Calculated properties

Task: estimate the r2SCAN meta-GGA result for interstitial H in amorphous In-Zn-O with an In/Zn atomic ratio of 1/1 (q = +1, O–H group with O–Zn = 1.96, 2.03, 2.07 Å and H···O = 1.5 Å to the next O) (remark: a learned potential made the glass; this method's wavenumbers just missed their lab check).
Answer: harmonic O-H stretch wavenumber 2665 cm-1, O-H bond length 1.017 Å and Bader charge of H 0.62 e

Q: What does r2SCAN meta-GGA give for interstitial hydrogen in amorphous In2O3 (q = +1, O–H group with O–In = 2.24, 2.35, 2.39 Å and H···O = 1.82 Å to the next O) (remark: a learned potential made the glass; this method's wavenumbers just missed their lab check)?
A: The harmonic O-H stretch wavenumber is 3331 cm-1, the O-H bond length is 0.987 Å and the Bader charge of H is 0.60 e.

Q: What does r2SCAN meta-GGA give for H_i in a melt-quenched a-InGaZnO4 model, dT/dt = -270 K/ps during the quench (hydroxyl form, q = -1, O bound to Ga/In at 1.90/2.30 Å, next-closest O to H 2.51 Å away) (remark: a learned potential made the glass; this method's wavenumbers just missed their lab check)?
A: The harmonic O-H stretch wavenumber is 3636 cm-1, the O-H bond length is 0.971 Å and the Bader charge of H is 0.57 e.

Task: estimate the r2SCAN meta-GGA result for interstitial hydrogen in amorphous indium gallium zinc oxide (In:Ga:Zn = 4:2:3) (charge -1 (hydroxyl), O–Zn bond lengths 2.01 and 2.05 Å, O–In 2.25 Å, H to next O 1.82 Å) (remark: a learned potential made the glass; this method's wavenumbers just missed their lab check).
Answer: harmonic O-H stretch wavenumber 3463 cm-1, O-H bond length 0.978 Å and Bader charge of H 0.60 e